Calculated properties

PBE run on GaAl₂P₃ (#9), (010) in-plane biaxial strain of +3.6%, no out-of-plane cell relaxation finished: average nearest-neighbour interatomic distance = 2.423 Å, minimum first-shell distance around Ga = 2.430 Å, distance from gallium to the furthest atom in its first coordination sphere = 2.467 Å
PBEsol run on NbMoO4, sheet, +3.6% biaxial strain in its plane finished: average nearest-neighbour interatomic distance = 2.062 Å, z_max − z_min of the atomic positions = 2.329 Å, minimum first-shell distance around Nb = 2.077 Å, distance from niobium to the furthest atom in its first coordination sphere = 2.106 Å
PBEsol run on ZrSnTe₄, 2D sheet finished: average nearest-neighbour interatomic distance = 2.891 Å, z_max − z_min of the atomic positions = 3.567 Å, a = 3.910 Å, unit cell dimension b = 7.138 Å, mean Te-site bond distance (CN = 3) = 2.921 Å
r²SCAN run on NbWSi₄ (#12), (001) in-plane biaxial strain of -3%, no out-of-plane cell relaxation finished: average nearest-neighbour interatomic distance = 2.574 Å, minimum first-shell distance around Si = 2.568 Å, distance from silicon to the furthest atom in its first coordination sphere = 2.666 Å